DFT results

We ran DFT (PBE) on a sheet of TiSn2SSe5 and found that its a-axis length is 3.693 Å, its length of lattice vector b is 19.84 Å, its average nearest-neighbor distance is 2.613 Å and its thickness between the outermost atoms is 3.198 Å.
When Zn2CrMnF10 (P21/c) is calculated with PBE+U, the a-axis length is 7.773 Å, the length of lattice vector b is 6.146 Å, the length of lattice vector c is 8.572 Å and the β angle of the conventional unit cell is 116.3 °.
When Sn7ZnO8 (Cm) is calculated with rev-vdW-DF2, the a-axis length is 5.222 Å, the length of lattice vector b is 4.487 Å, the length of lattice vector c is 23.44 Å, the mass density is 6.223 g/cm^3, the average nearest-neighbor distance is 2.138 Å and the β angle of the conventional unit cell is 95.60 °.
We ran DFT (PBEsol) on monoclinic NiWTi₂Si₄ (Pm) and found that its a-axis length is 4.841 Å, its length of lattice vector b is 3.697 Å, its length of lattice vector c is 6.180 Å, its mass density is 6.847 g/cm^3, its average nearest-neighbor distance is 2.377 Å and its β angle of the conventional unit cell is 98.90 °.
We ran DFT (PBEsol) on rhombohedral Cd₂NF (R3̄m) (uniaxial strain ∥ [0001]: +1.5%) and found that its a-axis length is 3.424 Å, its length of lattice vector c is 16.78 Å, its mass density is 7.538 g/cm^3, its average nearest-neighbor distance is 2.365 Å, its minimum first-shell coordination distance d_min of F is 2.553 Å and its longest F–X distance (X = first-shell neighbor) is 2.553 Å.
When rhombohedral YAlO₃ (yttrium orthoaluminate) (R3̄c) (biaxially strained by +1% in the (0001) plane) is calculated with DFT (PBEsol), the a-axis length is 5.309 Å, the length of lattice vector c is 12.53 Å, the mass density is 5.337 g/cm^3, the average nearest-neighbor distance is 1.968 Å, the minimum first-shell coordination distance d_min of O is 1.900 Å and the longest O–X distance (X = first-shell neighbor) is 1.900 Å. Experiment gives unstrained YAlO3 (orthorhombic perovskite, Pnma) a density of 5.35 g/cm³.
When stannite-type CZTS (uniaxial strain ∥ [001]: +0.8%) is calculated with DFT (r2SCAN), the a-axis length is 5.386 Å, the length of lattice vector c is 10.94 Å, the mass density is 4.598 g/cm^3, the average nearest-neighbor distance is 2.322 Å, the minimum first-shell coordination distance d_min of S is 2.298 Å and the longest S–X distance (X = first-shell neighbor) is 2.439 Å. Experiment gives unstrained Cu2ZnSnS4 (kesterite, I-42m) a = 5.427, c = 10.848 Å (powder, X-ray diffraction) and a density of 4.54 g/cm³ (powder, measured density, not X-ray, direct density measurement).
When HfTiN2 (P4/mmm) (at 5 GPa) is calculated with DFT (PBEsol), the a-axis length is 3.076 Å, the length of lattice vector c is 4.342 Å, the mass density is 10.28 g/cm^3, the average nearest-neighbor distance is 2.171 Å, the minimum first-shell coordination distance d_min of Ti is 2.171 Å and the longest Ti–X distance (X = first-shell neighbor) is 2.175 Å.